DFT results

PBE run on ZnCr2S4 (zinc thiochromite) (I41/amd, #141), P_{S}, 1 out of 16 (remark: doubtful: the moment doesn't fit the electron count, so bands are partly filled on this k-mesh) finished: net μ_spin per cell = 22.89 μB, largest on-site spin moment = 2.678 μB
PBEsol run on hexagonal caesium nickel fluoride, V_{Ni}^{0}, supercell size: 30 atoms finished: net μ_spin per cell = 12 μB, largest on-site spin moment = 1.878 μB
PBEsol run on BaNiO6SrW (F-43m, #216), Cs_{Ba}, 1 out of 4 (remark: doubtful) finished: net μ_spin per cell = 7.042 μB, largest on-site spin moment = 1.411 μB
PBEsol run on Ag2AlGaSe4 (I-4, #82), Cd_{Ga}, 1 out of 4 (remark: doubtful) finished: net μ_spin per cell = 0.287 μB, largest on-site spin moment = 0.012 μB
r2SCAN run on rutile titanium(IV) oxide (P42/mnm, #136), V_{Ti}^{0}, supercell size: 24 atoms finished: net μ_spin per cell = 4.001 μB, largest on-site spin moment = 0.685 μB
PBEsol run on Cs6ZnSnS6 (Cm), Cl substituting for S (site 2 of 4), 1 in 12 finished: net μ_spin per cell = 0.999 μB, largest on-site spin moment = 0.239 μB
PBEsol run on LiInTi2O6 (R3), neutral Ti vacancy (site 1 of 2), 40-atom cell finished: net μ_spin per cell = 4 μB, largest on-site spin moment = 0.566 μB
PBE run on AsIMg2 (P3m1, #156), V_{Mg}^{0} (4-fold site), (0001) biaxial strain ε = -0.75% (indexed on the ordered crystal's axes), 36 atoms per cell (remark: doubtful: the moment doesn't fit the electron count, so bands are partly filled on this k-mesh) finished: net μ_spin per cell = 0.997 μB, largest on-site spin moment = 0.306 μB
PBE+D3 run on Ga2In2SSe3 (P3m1, #156), Ge_{Ga} (site 2 of 2), 1 out of 8 (remark: doubtful: the moment doesn't fit the electron count, so bands are partly filled on this k-mesh) finished: net μ_spin per cell = 0.614 μB, largest on-site spin moment = 0.068 μB
PBEsol run on NbO6Pb2Sc (Amm2, #38), N_{O} (next to 2 Sc), dopant: N, 16.7% finished: net μ_spin per cell = 0.945 μB, largest on-site spin moment = 0.476 μB
rSCAN run on GaLi3SrTe4 (P-43m, #215), Ga_{Te}^{0}, supercell size: 36 atoms (remark: doubtful) finished: net μ_spin per cell = 0.472 μB, largest on-site spin moment = 0.025 μB
PBE+U run on zinc-blende GaAs (F-43m), Fe substituting for Ga, 1 in 16 finished: net μ_spin per cell = 5.002 μB, largest on-site spin moment = 3.695 μB
HSE06 run on CdZnTe2 (P3m1), Al substituting for Zn, 1 in 9 finished: net μ_spin per cell = 0.999 μB, largest on-site spin moment = 0.062 μB
PBEsol run on calcite-type aluminium orthoborate (R-3c, #167), Si_{B}, 1 out of 8 finished: net μ_spin per cell = 1 μB, largest on-site spin moment = 0.312 μB
PBE+D3(BJ) run on AgAlTe2 (I-42d), Hg substituting for Ag, 12.5% Hg (remark: doubtful: the moment doesn't fit the electron count, so bands are partly filled on this k-mesh) finished: net μ_spin per cell = 0.501 μB, largest on-site spin moment = 0.114 μB
PBEsol run on willemite-II Si3N4 (I-43d), Ge substituting for N, 1 in 16 finished: net μ_spin per cell = 1 μB, largest on-site spin moment = 0.144 μB
PBE run on KAuCl4 (P21/c), neutral Cl vacancy (site 2 of 4), 24-atom cell (remark: doubtful) finished: net μ_spin per cell = 1.01 μB, largest on-site spin moment = 0.380 μB
LDA+U run on AlCo2O4 (Imma, #74), V_{O}^{0} (next to 2 Al and 2 Co), supercell size: 28 atoms (remark: doubtful: the moment doesn't fit the electron count, so bands are partly filled on this k-mesh) finished: net μ_spin per cell = 11.3 μB, largest on-site spin moment = 2.849 μB
HSE03 run on RbAu (rubidium auride) (Pm-3m, #221), Zn_{Au}, 1 out of 16 (remark: doubtful) finished: net μ_spin per cell = 1 μB
revPBE run on LaNb2O8Y (C2, #5), H_{O} (site 1 of 4), dopant: H, 6.25% (remark: doubtful) finished: net μ_spin per cell = 1 μB, largest on-site spin moment = 0.240 μB
r²SCAN+D3(BJ)-ATM run on luzonite-type As4Ga3In, As_{i}^{0}, supercell size: 32 atoms finished: net μ_spin per cell = 1 μB, largest on-site spin moment = 0.145 μB
LDA run on MnSb2Se4 (P-1), neutral Sb interstitial, 28-atom cell (remark: not the ground state) finished: net μ_spin per cell = 19 μB, largest on-site spin moment = 4.571 μB
r2SCAN run on GeN4Si2 (Pm, #6), C_{N} (site 2 of 8), dopant: C, 12.5% (remark: doubtful) finished: net μ_spin per cell = 0.111 μB, largest on-site spin moment = 0.053 μB
LDA run on calcite-type InBO3 (R-3c), neutral In vacancy, 40-atom cell finished: net μ_spin per cell = 3 μB, largest on-site spin moment = 0.246 μB
PBEsol run on As2GaIn4Sb3 (Cm, #8), V_{In}^{0} (next to 1 As and 3 Sb), supercell size: 30 atoms (remark: doubtful: the moment doesn't fit the electron count, so bands are partly filled on this k-mesh) finished: net μ_spin per cell = 0.552 μB, largest on-site spin moment = 0.059 μB
r2SCAN run on Cd3S5SeZn3 (P3m1, #156), V_{Cd}^{0} (site 2 of 3), supercell size: 36 atoms (remark: doubtful: the moment doesn't fit the electron count, so bands are partly filled on this k-mesh) finished: net μ_spin per cell = 0.607 μB, largest on-site spin moment = 0.101 μB
PBE+U run on LiSiNO (Pca21), Mn substituting for Li, 1 in 8 finished: net μ_spin per cell = 4 μB, largest on-site spin moment = 4.032 μB
PBE run on ClO3Rb (R3m, #160), V_{Cl}^{0}, supercell size: 35 atoms finished: net μ_spin per cell = 1.001 μB, largest on-site spin moment = 0.337 μB
PBEsol run on YNbO4 (yttrium orthoniobate) (P2/c, #13), V_{Y}^{0}, supercell size: 24 atoms finished: net μ_spin per cell = 3 μB, largest on-site spin moment = 0.444 μB
PBE run on HfO8Si2Zr (I-4m2, #119), Fe_{Si} (site 2 of 2), dopant: Fe, 16.7% (remark: doubtful: the run may have ended in a false, metastable or unconverged electronic or spin state) finished: net μ_spin per cell = 2 μB, largest on-site spin moment = 1.536 μB
r2SCAN run on ilmenite-type manganese metastannate (R-3, #148), Cr_{Sn}, 1 out of 8 finished: net μ_spin per cell = 2 μB, largest on-site spin moment = 4.157 μB
PBEsol run on AlIn3S6 (R3, #146), Sn_{Al}, 1 out of 4 (remark: doubtful: the moment doesn't fit the electron count, so bands are partly filled on this k-mesh) finished: net μ_spin per cell = 0.777 μB, largest on-site spin moment = 0.120 μB